DFT results

Crystal  Space group  System  Method  Bulk modulus [GPa]
Fe4Co3Pt  Cmmm  -  EAM (force field)  213
SiGe  R-3m  on the lattice of SiSn  PET-MAD-S 1.6 (machine-learned potential)  23